DFT results

crystal	case	functional	remark	result
missing As atom near the interface of Al₂O₃ on In₀.₅Ga₀.₅As(001) terminated by cations	4.9 Å into the In₀.₅Ga₀.₅As from interface 1, the upper cation-terminated (001) face of In₀.₅Ga₀.₅As against Al₂O₃, site bonded to 2 Ga + 2 In	hybrid DFT (HSE06)	one site in one model; the defect moves or rebonds away from this site; includes a wider rearrangement of the stack; this method missed its lab check	defect effective U parameter centered on charge state -2 -0.06 eV
interstitial O near the interface of amorphous Al2O3 on amorphous InGaZnO4	0.5 Å into the amorphous InGaZnO4 from interface 2, bonded to 1 O + 1 Zn at charge +2, bonded to 1 Al + 2 In + 1 Zn at charge -2	TASK	one site in one model; not converged with the cell's size; the same calculation in HSE06 missed its lab check	defect effective U parameter centered on charge state +1 1.37 eV
Ga on Si's site near the interface of Si3N4 on the polar faces of GaN	1.7 Å into the amorphous Si3N4 from interface 1, the Ga face, (0001), of GaN against Si3N4, at a site bonded to 4 N	HISS	one site in one model; involves a charge at which the stack's own anions bond to each other; the same calculation in HSE06 missed its lab check	defect effective U parameter centered on charge state 0 0.66 eV
As-for-Ga substitution near the interface of Al₂O₃ with As-terminated GaAs(001)	distance 8.1 Å into GaAs from interface 2, As-terminated (001) lower face of GaAs meeting Al₂O₃, site coordinated by 4 As	DFT (r2SCAN)	one site in one model; the same calculation in HSE06 missed its lab check	defect effective U parameter centered on charge state +1 0.37 eV
a Si vacancy near the interface of Al2O3 on Si(001)	3.0 Å into the Si from interface 2, the lower (001) face of Si against Al2O3, at a site bonded to 4 Si	TASK	one site in one model; a nearby site is lower; a lower state of another sort isn't counted; a broken-symmetry spin state; the same calculation in HSE06 missed its lab check	defect effective U parameter centered on charge state +1 0.30 eV; defect effective U parameter centered on charge state 0 0.70 eV
C_i near SiO₂/4H-SiC on the polar (0001) and (0001̄) faces (model 3)	0.6 Å into the amorphous SiO2 from interface 2, the C face, (000-1), of 4H-SiC against SiO2, bonded to 1 C + 1 O at charge +2, bonded to 1 C + 1 H + 2 Si at charge -2	TASK	one site in one model; includes a wider rearrangement of the stack; the defect moves or rebonds away from this site; not converged with the cell's size; the same calculation in HSE06 missed its lab check	defect effective U parameter centered on charge state +1 0.43 eV; defect effective U parameter centered on charge state 0 1.18 eV
interstitial H near the Al₂O₃/Al₀.₂₅Ga₀.₇₅N(0001) interface	depth 4.8 Å in amorphous Al₂O₃ from interface 1 (Ga-polar (0001) Al₀.₂₅Ga₀.₇₅N/a-Al₂O₃), q = +1: bonded to 1 O, q = -1: bonded to 1 Al	DFT (r2SCAN)	one site in one model; the H stays a proton, with its electrons on the stack's own atoms; the same calculation in HSE06 missed its lab check	defect effective U parameter centered on charge state 0 -2.79 eV
interface-near V_Ge in pseudomorphically strained Ge on Si(001)	5.1 Å on the Ge side of interface 1, site bonded to 4 Ge atoms	HISS	one site in one model; the same calculation in HSE06 missed its lab check	defect effective U parameter centered on charge state -1 0.28 eV
substitutional N at the O site in a-InGaZnO with In:Ga:Zn = 4:1:1	O site, d(In–O) = 2.04, 2.09, 2.12 Å in the defect-free cell	DFT (r2SCAN)	a learned potential made the glass; not checked against measurements, and a related check on crystals missed; a single hole may be bound too weakly; one site in one model	effective correlation energy U 0.16 eV
Ga on As's site near the interface of HfO2 on GaAs(110)	5.2 Å into the GaAs from interface 1, the upper (110) face of GaAs against HfO2, at a site bonded to 4 Ga	hybrid DFT (HSE06)	one site in one model; this method missed its lab check	defect effective U parameter centered on charge state 0 0.42 eV; defect effective U parameter centered on charge state -1 0.17 eV
O vacancy near the interface of nitrided SiO2 on Si0.75Ge0.25(110) strained to Si	3.4 Å from interface 1 in a-SiO₂, coordinated by 2 Si	HISS	one site in one model; the same calculation in HSE06 missed its lab check	defect effective U parameter centered on charge state +1 -1.50 eV
interstitial O near the interface of amorphous HfO2 on amorphous InGaZnO4	4.5 Å into the amorphous InGaZnO4 from interface 2, bonded to 2 O at charge +2, bonded to 1 In + 2 Zn at charge -2	TASK	one site in one model; the defect moves or rebonds away from this site; not converged with the cell's size; its depth differs with its charge; the same calculation in HSE06 missed its lab check	defect effective U parameter centered on charge state -1 0.18 eV
a Ga vacancy near the interface of pseudomorphic Al0.5Ga0.5N on GaN(0001)	1.0 Å into the GaN from interface 1, the Ga face, (0001), of GaN against Al0.5Ga0.5N, at a site bonded to 4 N	HISS	one site in one model; the defect moves or rebonds away from this site; includes a wider rearrangement of the stack; a broken-symmetry spin state; the same calculation in HSE06 missed its lab check	defect effective U parameter centered on charge state +2 -1.15 eV
an O vacancy near the interface of Al2SiO5 on GaN(0001)	2.5 Å into the amorphous Al2SiO5 from interface 2, the N face, (000-1), of GaN against Al2SiO5, at a site bonded to 1 Al + 1 Si	HISS	one site in one model; a nearby site is lower; a lower state of another sort isn't counted; not converged with the cell's size; a lower structure may be missing; the same calculation in HSE06 missed its lab check	defect effective U parameter centered on charge state +1 -0.41 eV
interstitial O near the a-HfO₂/a-Al₂O₃ interface	distance to interface 1 = 1.5 Å, in a-Al₂O₃, CN(O) = 2 at q = +2, CN(Al) = 2 and CN(Hf) = 1 at q = -2	HISS	one site in one model; not converged with the cell's size; the same calculation in HSE06 missed its lab check	defect effective U parameter centered on charge state 0 2.91 eV; defect effective U parameter centered on charge state -1 -1.79 eV
near-interfacial V_Si center in a Si₂N₂O-on-Si(001) stack	3.5 Å on the Si side of interface 1, site bonded to 4 Si atoms	hybrid DFT (HSE06)	one site in one model; a nearby site is lower; a lower state of another sort isn't counted; a broken-symmetry spin state; this method missed its lab check	defect effective U parameter centered on charge state +1 0.35 eV; defect effective U parameter centered on charge state 0 0.69 eV; defect effective U parameter centered on charge state -1 0.35 eV; defect effective U parameter centered on charge state -2 0.42 eV
near-interfacial V_Si center in a SiO₂-on-Si(111) stack	d = 0.9 Å into Si from interface 1, site coordinated by 1 O and 3 Si atoms	hybrid DFT (HSE06)	one site in one model; includes a wider rearrangement of the stack; the carrier is trapped on other atoms nearby; its rebonding leaves an atom further out short of a bond; a broken-symmetry spin state; this method missed its lab check	defect effective U parameter centered on charge state -1 0.68 eV
O at an interstitial site in amorphous In-Ga-Zn oxide (In:Ga:Zn = 5:1:6 at. ratio)	at a site where it rests at charge 0 as a peroxide ion, with O bonded to In at 2.17 Å, Zn at 2.21 Å, In at 2.55 Å, and O bonded to In at 2.13 Å, In at 2.38 Å, In at 2.41 Å	DFT (r2SCAN)	a learned potential made the glass; not checked against measurements, and a related check on crystals missed; a single hole may be bound too weakly; one site in one model; a lower form of another sort isn't counted	effective correlation energy U -0.54 eV
interstitial O near the interface of monoclinic HfO2(001) on amorphous SiO2	5.4 Å into the amorphous SiO2 from interface 2, bonded to 2 Si at charge 0, bonded to 2 Si at charge -2	DFT (r2SCAN)	one site in one model; the defect moves or rebonds away from this site; not converged with the cell's size; the same calculation in HSE06 missed its lab check	defect effective U parameter centered on charge state -1 -0.53 eV
O vacancy close to the GaN(0001)/HfO₂ interface	0.8 Å deep in a-HfO₂ on Ga-face GaN (0001), interface 1, 1 Ga + 2 Hf neighbours	HISS	one site in one model; includes a wider rearrangement of the stack; not converged with the cell's size; the same calculation in HSE06 missed its lab check	defect effective U parameter centered on charge state 0 2.58 eV; defect effective U parameter centered on charge state -1 -0.22 eV
O vacancy near the interface in HfO₂/SiO₂/Si(110)	0.1 Å into the amorphous HfO2 from interface 2, the first interface of SiO2 with HfO2, at a site bonded to 2 Hf + 1 Si	hybrid DFT (HSE06)	one site in one model; a nearby site is lower; a lower state of another sort isn't counted; a lower structure may be missing; this method missed its lab check	defect effective U parameter centered on charge state +1 0.36 eV
interstitial H near the interface of GeO2 on Ge(001)	0.3 Å into the amorphous GeO2 from interface 2, bonded to 1 O at charge +1, bonded to 1 O at charge -1	DFT (r2SCAN)	one site in one model; includes a wider rearrangement of the stack; the H stays a proton, with its electrons on the stack's own atoms; the same calculation in HSE06 missed its lab check	defect effective U parameter centered on charge state 0 -0.43 eV
N on O's site near the interface of SiO2 on Si3N4	5.2 Å into the amorphous SiO2 from interface 2, at a site bonded to 2 Si	HISS	one site in one model; not converged with the cell's size; the same calculation in HSE06 missed its lab check	defect effective U parameter centered on charge state 0 2.53 eV
interstitial O near the interface of HfO2 on Si(001)	0.7 Å into the Si from interface 1, the upper (001) face of Si against HfO2, bonded to 2 Hf + 1 Si at charge 0, bonded to 3 Hf at charge -2	TASK	one site in one model; includes a wider rearrangement of the stack; its rebonding leaves an atom further out short of a bond; the defect moves or rebonds away from this site; not converged with the cell's size; its depth differs with its charge; the same calculation in HSE06 missed its lab check	defect effective U parameter centered on charge state -1 -2.45 eV